Calculated properties

crystal & symmetry & system & theory & remark & result & measured \\
\hline
Li5Br4F & R-3m & - & vdW-DF2 & - & volume 19.1 A^3/atom & - \\
TiRh2Pd & P4/mmm & - & DFT (PBEsol) & without LO-TO splitting & highest Γ-point phonon frequency 235 1/cm & - \\
tetragonal W2SO5 & P4mm & biaxially strained by +1.5% in the (110) plane & MACE-MPA-0 (machine-learned potential) & doubtful: it relaxed to a cell whose proportions differ from the given one's by over 8% & energy relative to the unstrained structure 1.996 meV per atom; average in-plane stress (tensile positive) 1.681 GPa & - \\
Ta4NiCo & I422 & +0.5% uniaxial strain along [001] & DFT (PBEsol) & - & lowest zone-center optical phonon frequency (negative if imaginary) 71.17 1/cm & - \\
AgH2N & P-421m & - & DFT (LDA) & - & formation energy from the elements 0.06 eV per atom & - \\
tetragonal BaZn2InSn & I-4m2 & - & PET-MAD-S 1.6 (machine-learned potential) & - & lowest zone-center optical phonon frequency (negative if imaginary) 65.30 1/cm & - \\
tetragonal ScZnAg2 & P4mm & - & SevenNet-0 (machine-learned potential) & - & B_0 86 GPa & - \\
cubic Au2Al & Fm-3m & - & DFT (PBEsol) & - & density of electronic states g(E) within roughly 0.2 eV on either side of the Fermi level 0.331 states/eV per atom; mean Fermi speed 13.12 10⁵ m/s; shear modulus (VRH average) 17.36 GPa; VRH Young's modulus 49.74 GPa; elastic constant C11 138.3 GPa; elastic constant C12 116.0 GPa & - \\
rhombohedral strontium monoselenide & R3m & at the lattice parameters of SrS & DFT (LDA) & - & calculated energy gap 1.92 eV & unstrained SrSe (phase not stated): band gap = 3.81 eV (2 K, indirect, X-Γ) \\
monoclinic Sr4S3O & C2/m & - & DD-PBE0 & - & calculated energy gap 3.73 eV & - \\
tetragonal SrTiPt & P4/nmm & - & WC & - & calculated energy gap 0.00 eV & - \\
tetragonal LuZrTaO6 & P42nm & - & SevenNet-l3i5 (machine-learned potential) & - & formation energy from the elements -3.27 eV per atom & - \\
tetragonal HfPd6Cd & P4/mmm & - & AM05 & - & volume 15.5 A^3/atom & - \\
trigonal InAl3P3Sb & P3m1 & - & DFT (r2SCAN) & doubtful & average electron effective mass 0.35 m₀ & - \\
monoclinic CuRuCo4Ni4 & P2/m & - & DFT (PBEsol) & - & volume 10.9 A^3/atom & - \\
tetragonal FeRh2In & P4/mmm & at 9 GPa & DFT (r2SCAN) & - & lowest zone-center optical phonon frequency (negative if imaginary) 147.2 1/cm & - \\